DFT results

## Cr2PBi (P-6m2)
DFT (LDA) results
mean density of states in a window of roughly ±0.2 eV centred on EF: 0.514 states/eV per atom
average Fermi velocity: 3.737 10⁵ m/s
degree of spin polarisation around EF: 1.22 %
maximum local spin moment: 3.181 Bohr magnetons

## sanmartinite (ZnWO4), uniaxial [010] strain of +2%, laterally clamped
DFT-PBE results
remark: doubtful: the differences between the cells may be largely numerical noise or rounding
effective mass of electrons: 1.20 mₑ

## CoIr2Si6 (P-3m1), +1% strain applied along the [1-100] axis
vdW-DF results
mean density of states in a window of roughly ±0.2 eV centred on EF: 0.334 states/eV per atom

## MoTiN2 (P4/mmm), pressure: 2.5 GPa
PBE+SOC results
mean density of states in a window of roughly ±0.2 eV centred on EF: 0.571 states/eV per atom

## ordered Mg0.2Zn0.8O (R3m)
DFT-PBEsol results
cell length a: 3.228 Å
c lattice constant: 39.39 Å
crystallographic density Dx: 5.127 g/cm³
avg. NN distance rNN: 1.972 Å
shortest Zn nearest-neighbour distance: 1.972 Å
longest Zn–neighbour distance in the first coordination sphere: 1.981 Å

## KLaHfNbO6 (F-43m), at 2.5 GPa
MACE-MPA-0 (machine-learned potential) results
cell volume per atom: 13.5 A^3/atom

## GeHf2O6 (C2)
DFT-PBE results
computed minimum vertical band gap: 4.340 eV

## PtMoSe3Te (P3m1)
DFT-PBE results
remark: doubtful: it includes the strain energy of another functional's geometry
formation energy: -0.25 eV/atom

## Cd3Y2In3 (P-6m2)
PW91 results
formation energy: -0.12 eV/atom

## In2GaAlSb4 (R3m)
WC results
remark: doubtful: it includes the strain energy of another functional's geometry
formation energy: -0.08 eV/atom

## RbK5Mn2O7 (Pc)
DFT-r2SCAN results
maximum local spin moment: 2.940 Bohr magnetons

## Pb3Ge2Si (P3m1), at 0.5 GPa
DFT (LDA) results
cell volume per atom: 28.5 A^3/atom

## MnCo2Au (Pmm2)
DFT-r2SCAN results
computed E_gap: 0.00 eV

## NbWTe4, free-standing 2D crystal
WC results
mean density of states in a window of roughly ±0.2 eV centred on EF: 0.703 states/eV per atom

## CsTi2CP (P4mm)
DFT-PBEsol results
cell volume per atom: 23.8 A^3/atom

## Ge2SbScSe5, free-standing 2D crystal, strained -1% along both in-plane axes
DFT-r2SCAN results
remark: doubtful
ionization potential: 4.69 eV

## ordered Co3As0.5P0.5 (C2), -1% (010) biaxial strain
PET-OMat-S (machine-learned potential) results
E_strained − E_unstrained: 1.747 meV per atom
half-trace of the in-plane stress tensor (compression negative): -2.502 GPa

## Sr2ScReO6 (Fm-3m), +0.75% (001) biaxial strain
DFT-r2SCAN results
remark: doubtful
degree of spin polarisation around EF: 99.40 %
maximum local spin moment: 1.558 Bohr magnetons

## CaTiAsI (Pmm2)
DFT-PBE results
computed E_gap: 0.00 eV

## WSnS4 (P-6m2)
DFT (LDA) results
cell volume per atom: 19.0 A^3/atom

## CoNi3Si8 (P4/mmm), biaxially strained by +2% in the (001) plane, cell otherwise fixed
DFT (LDA) results
computed E_gap: 0.00 eV

## Ag2CO3 (P21/m)
PBE+rVV10L results
remark: doubtful: it includes the strain energy of another functional's geometry
formation energy: -0.79 eV/atom
measured: formation enthalpy -506 kJ/mol (monoclinic, 298 K)

## Ni7Au6Ge2 (Fd-3m)
DFT-PBE results
maximum local spin moment: 0.000 Bohr magnetons

## ordered Ge0.5Sn0.5I2, free-standing 2D crystal, strained +0.75% along both in-plane axes
DFT-PBE results
E_strained − E_unstrained: 0.412 meV per atom
mean in-plane stress (σxx + σyy)/2 (negative in compression): 0.179 N/m

## PtNiSi2 (Pmc2_1), pressure: 15 GPa
DFT-PBEsol results
mean density of states in a window of roughly ±0.2 eV centred on EF: 0.208 states/eV per atom

## RuAl2 (I4/mmm), +1% (001) biaxial strain
DFT-PBE results
cell volume per atom: 14.2 A^3/atom

## TiWO5 (Amm2), -0.75% (100) biaxial strain
DFT-PBE results
cell length a: 3.790 Å
unit-cell parameter b: 3.796 Å
c lattice constant: 12.75 Å
crystallographic density Dx: 5.643 g/cm³
avg. NN distance rNN: 1.890 Å
shortest O nearest-neighbour distance: 1.817 Å

## hexagonal diamond Sn
rev-vdW-DF2 results
remark: without LO-TO splitting
maximum zone-center phonon frequency (no LO-TO splitting): 186 cm^-1
measured: Sn (β-Sn, I41/amd): highest zone-centre phonon 126.6 cm⁻¹ (Γ5 mode, zero-pressure value of fit to pressure data, Raman spectroscopy)

## 14H-SiC (P3m1), -1.5% biaxial strain in the (10-10) plane
HSE06@PBE results
computed E_gap: 2.63 eV
measured: unstrained SiC (phase not stated): band gap 3.26 eV

## NiAs-type CrTe (P6_3/mmc)
MS2 results
magnetic moment: 1.83 μB/atom
measured: saturation moment per atom 1.2 μB (extrapolated to 0 K)

## Zn3As2S2Cl8 (C2/m)
DFT-PBEsol results
formation energy: -0.72 eV/atom

## ordered TiGa0.5Al0.5 (Cmmm)
DFT-PBE results
cell length a: 5.630 Å
unit-cell parameter b: 8.061 Å
c lattice constant: 2.824 Å
crystallographic density Dx: 4.988 g/cm³
avg. NN distance rNN: 2.815 Å
shortest Al nearest-neighbour distance: 2.815 Å